H-Si(100) surface (2×1, 1 H on each dimer atom), etch step (*Si)SiI3 + I2(g) → *SiI + SiI4(g) (I2 breaking the last Si-Si back bond; once the site has reacted with 2 HI), 1.18 nm² cell | r²SCAN+rVV10 (remark: its k-points omit Γ, so the gap may be too wide; may include the relief of strain in an etched pit) | E_HOMO − E_vac of the slab (after the step, any gaseous product desorbed) -5.40 eV | vacuum-referenced energy of the slab's lowest unoccupied state after reaction and desorption of any volatile product -3.57 eV
(10-10) surface of β-Si3N4 terminated by NH2 (4.5 nm⁻²) and NH (4.5 nm⁻²), etch step (*N)SiF3 + HF(g) → *NH + SiF4(g) (HF breaking the last Si-N back bond; once the site has reacted with 2 HF; the site also has a dative bond to *NH2), 1.32 nm² cell | r²SCAN+rVV10 | E_HOMO − E_vac of the slab (after the step, any gaseous product desorbed) -4.80 eV | vacuum-referenced energy of the slab's lowest unoccupied state after reaction and desorption of any volatile product -0.76 eV | Δμ_⊥ per cell (outward positive, post-step minus pre-step surface, any gas product gone) 0.22 e Å
monoclinic HfO2(-111) hydroxylated to 2.3 terminal OH/nm² and 2.3 bridging OH/nm², reaction O-H* + GeBr4 → O-GeBr3* + HBr (first ligand exchange), 1.31 nm² cell | r²SCAN+rVV10 (remark: other bonds change too) | E_HOMO − E_vac of the slab after the reaction step with any gaseous product removed -7.09 eV | E_LUMO − E_vac of the slab after reaction, with any gaseous byproduct removed -3.49 eV | outward dipole of the supercell after the reaction and removal of any gaseous by-product, minus that of the pre-reaction surface -0.08 e Å
α-cristobalite SiO2(101) with 4.9 single silanols per nm², reaction O-SiH2Me* + NH3 → O-SiHMe(NH2)* + H2 (co-reactant's ligand exchange; following O-H* + SiH3Me → O-SiH2Me* + H2; the grafted Si is bonded to one O of the surface), 1.63 nm² cell | r²SCAN+rVV10 | highest occupied orbital energy E_HOMO of the unreacted slab (vacuum level at zero) -7.92 eV | E_LUMO of the slab vs. vacuum (before the step) -1.47 eV | change in the slab's outward dipole per supercell on going from the initial surface to the saddle point 0.49 e Å
H-covered 4H-SiC(11-20), neutral As atom on Si's site, 1.07 nm² cell | r²SCAN+rVV10 (remark: its k-points omit Γ, so the gap may be too wide) | highest occupied level of the slab (with As in the fifth atomic layer, relative to vacuum) -2.22 eV | lowest unoccupied level of the slab (with As in the fifth atomic layer, relative to vacuum) -2.12 eV | highest occupied level of the slab (with As in the top atomic layer, without that site's H, relative to vacuum) -5.40 eV | lowest unoccupied level of the slab (with As in the top atomic layer, without that site's H, relative to vacuum) -1.95 eV
amorphous Si2N2O with 1.7 NH2, 3.4 OH and 3.4 NH per nm², etch step (*N)(*O)2Si(NH2) + HF(g) + HF(g) → (*N)(*O)SiF(NH2) + *OH + HF(g) (HF breaking the Si-O back bond, with a second HF as the proton's relay), at the Si that starts bonded to O at 1.63, O at 1.64, N at 1.71 and N at 1.72 Å, whose 1.63 Å bond breaks, 1.18 nm² cell | r²SCAN+rVV10 (remark: its edge-sharing tetrahedra may be unusually reactive; one patch of a glass that a learned potential made; one site of one small amorphous model; the surface is metastable, as it has a lower form) | E_HOMO − E_vac of the slab (after the step, any gaseous product desorbed) -5.76 eV | vacuum-referenced energy of the slab's lowest unoccupied state after reaction and desorption of any volatile product -1.27 eV | Δμ_⊥ per cell (outward positive, post-step minus pre-step surface, any gas product gone) -0.08 e Å
hydroxylated α-Al2O3(0001), with 15.3 bridging OH per nm², reaction O-H* + TiCp(NMe2)3 → O-Ti(C5H5)(NMe2)2* + HNMe2 (first ligand exchange), 1.37 nm² cell | r²SCAN+rVV10 | highest occupied orbital energy E_HOMO of the unreacted slab (vacuum level at zero) -5.57 eV | E_LUMO of the slab vs. vacuum (before the step) -0.60 eV | change in the slab's outward dipole per supercell on going from the initial surface to the saddle point -0.27 e Å | Hirshfeld partial charge of the reacting H at the TS 0.07 e
AlN(10-10) surface with one terminal Al-F bond per top-layer Al and one terminal N-H bond per top-layer N, etch step *Al + *NH2 + HBr(g) → *Al-Br + NH3(g) (HBr turning NH2 into NH3; once the site has reacted with 1 HBr), 0.93 nm² cell | r²SCAN+rVV10 (remark: includes the relief of any strain from the step before; the reference surface relaxed to a lower form) | E_HOMO − E_vac of the slab (after the step, any gaseous product desorbed) -7.85 eV | vacuum-referenced energy of the slab's lowest unoccupied state after reaction and desorption of any volatile product -3.68 eV | Δμ_⊥ per cell (outward positive, post-step minus pre-step surface, any gas product gone) -0.06 e Å
H-terminated Ge(111) (one H per surface Ge atom), etch step (*Ge)GeH(OH)2 + HCl(g) → *GeH + GeHCl(OH)2(g) (HCl breaking the last Ge-Ge back bond), 1.25 nm² cell | r²SCAN+rVV10 (remark: its k-points omit Γ, so the gap may be too wide) | slab valence band maximum (VBM) including surface states, relative to vacuum, before reaction -4.74 eV | energy of the lowest unoccupied state of the initial slab, referenced to vacuum -3.25 eV | E_HOMO − E_vac of the slab (after the step, any gaseous product desorbed) -4.69 eV
bare monoclinic ZrO2(001), etch step Cl2(g) → Cl (on 1 O and 2 Zr) + Cl (on 1 Zr) (Cl2 breaking its Cl-Cl bond), 1.07 nm² cell | r²SCAN+rVV10 (remark: the surface is metastable, as it has a lower form) | slab valence band maximum (VBM) including surface states, relative to vacuum, before reaction -7.34 eV | energy of the lowest unoccupied state of the initial slab, referenced to vacuum -3.37 eV
clean GaP(110) surface, reaction In(CH3)3(g) → In(CH3)2* + CH3* (dissociative adsorption; In(CH3)2 goes to the P atom and CH3 to the Ga atom) at two bonded surface atoms (bare Ga and bare P), 1.25 nm² cell | r²SCAN+rVV10 (remark: its k-points omit Γ, so the gap may be too wide) | highest occupied orbital energy E_HOMO of the unreacted slab (vacuum level at zero) -5.79 eV | E_LUMO of the slab vs. vacuum (before the step) -3.92 eV
clean Si(001)-2×1, strained by −1.5% in its plane, neutral As atom on Si's site, 2.29 nm² cell | r²SCAN+rVV10 (remark: a carrier lies partly on the slab's underside; its k-points omit Γ, so the gap may be too wide) | E_HOMO (vs. vacuum), As in the first atomic layer -5.32 eV | LUMO level of the slab with As in atomic layer 1 (vacuum level = 0) -4.65 eV | slab HOMO level with As in the first subsurface atomic layer, relative to vacuum -5.07 eV | E_LUMO − E_vac of the slab with As in atomic layer 2 -4.69 eV
a-InGaZnO4 surface with an areal OH density of 6.9 × 10¹⁴ cm⁻², reaction O-H* + Zr(NMe2)4 → O-Zr(NMe2)3* + HNMe2 (first ligand exchange), 1.16 nm² cell | r²SCAN+rVV10 (remark: one patch of a glass that a learned potential made) | highest occupied orbital energy E_HOMO of the unreacted slab (vacuum level at zero) -5.86 eV | E_LUMO of the slab vs. vacuum (before the step) -4.00 eV | E_HOMO − E_vac of the slab after the reaction step with any gaseous product removed -4.76 eV | E_LUMO − E_vac of the slab after reaction, with any gaseous byproduct removed -4.07 eV
GaN(10-10), with one NH2 on each top Ga and one H on each top N, reaction N-H* + TiCl4 → N-TiCl3* + HCl (first ligand exchange), 0.99 nm² cell | r²SCAN+rVV10 | highest occupied orbital energy E_HOMO of the unreacted slab (vacuum level at zero) -5.08 eV | E_LUMO of the slab vs. vacuum (before the step) -2.52 eV | E_HOMO − E_vac of the slab after the reaction step with any gaseous product removed -6.62 eV | E_LUMO − E_vac of the slab after reaction, with any gaseous byproduct removed -4.10 eV
4H-SiC(0001) with one OH group on each top-layer Si, reaction O-H* + Si2Cl6 → O-Si(SiCl3)Cl2* + HCl (first ligand exchange; SiCl3 = trichlorosilyl), 0.98 nm² cell | r²SCAN+rVV10 (remark: on the hexagonally stacked one of this polytype's two terraces) | highest occupied orbital energy E_HOMO of the unreacted slab (vacuum level at zero) -5.80 eV | E_LUMO of the slab vs. vacuum (before the step) -3.02 eV | E_HOMO − E_vac of the slab after the reaction step with any gaseous product removed -6.44 eV | E_LUMO − E_vac of the slab after reaction, with any gaseous byproduct removed -3.67 eV
clean InP(110) surface, reaction Zn(C2H5)2(g) → ZnC2H5* + C2H5* (dissociative adsorption; ZnC2H5 goes to the P atom and C2H5 to the In atom) at two bonded surface atoms (bare In and bare P), 1.47 nm² cell | r²SCAN+rVV10 (remark: its k-points omit Γ, so the gap may be too wide) | highest occupied orbital energy E_HOMO of the unreacted slab (vacuum level at zero) -5.61 eV | E_LUMO of the slab vs. vacuum (before the step) -3.66 eV